Calculated properties

| formula | space group | system | theory | remark | result |
|---|---|---|---|---|---|
| ordered BaMo$_{0.5}$W$_{0.5}$O$_{4}$ | I$\bar{4}$ | - | PBE | doubtful | hole effective mass (harmonic mean over directions) 3.596 m₀ |
| PbI2 | Cmce | sheet, 3 layers | LDA | - | hole effective mass (harmonic mean over directions) 1.005 m₀ |
| ordered Mg$_{0.625}$Zn$_{0.375}$S$_{0.75}$Se$_{0.125}$Te$_{0.125}$ | Cm | - | PBEsol | - | hole effective mass (harmonic mean over directions) 0.474 m₀; formation energy referenced to the Cm phases of Zn$_{8}$S$_{6}$SeTe and Mg$_{8}$S$_{6}$SeTe 8.968 meV/atom |
| ordered Sc$_{0.8}$Al$_{0.1}$Ga$_{0.1}$N | P$\bar{1}$ | - | PBE | - | hole effective mass (harmonic mean over directions) 0.410 m₀; formation energy referenced to the C2/m phases of Sc$_{4}$AlN$_{5}$ and Sc$_{4}$GaN$_{5}$ 0.321 meV/atom |